BaSiO3 in No. 19, -2.4% biaxial strain in the (001) plane; PBEsol; median optical transition energy E_med 10.86 eV; strain energy per atom 8.243 meV atom⁻¹; mean in-plane stress σ_∥ (positive = tensile) -3.358 GPa
CaO in No. 194; HSE06+BSE; median optical transition energy E_med 8.164 eV
Ba3ZnSe4 in No. 167; r2SCAN; median optical transition energy E_med 5.930 eV
Cu2AlBS4 in No. 39; vdW-DF-cx; median optical transition energy E_med 5.273 eV; energy relative to the ordered I-4 structure 42.83 meV atom⁻¹
K4NaLiB2P4 in No. 8; v2-sregTM; median optical transition energy E_med 4.177 eV
Na2HI in No. 123; HSE06+BSE; median optical transition energy E_med 4.571 eV
CuCNTe in P63mc; SCAN+rVV10; median optical transition energy E_med 4.758 eV
HgCN2 in No. 14, -1% biaxial strain in the (001) plane; r2SCAN+rVV10; median optical transition energy E_med 6.577 eV
BaCdO2 in No. 129, on the lattice of BaZnO2; r2SCAN; median optical transition energy E_med 8.461 eV
H2Ca2O3 in No. 164, +1.6% uniaxial strain along [11-20]; rev-vdW-DF2; median optical transition energy E_med 9.418 eV; strain energy per atom 0.884 meV atom⁻¹; uniaxial stress (tension positive) 1.741 GPa
Rb2TeO2F4 in No. 87, -1.5% uniaxial strain along [100]; r2SCAN; median optical transition energy E_med 12.83 eV
BaZrV2O8 in P-3m1; r2SCAN; median optical transition energy E_med 7.075 eV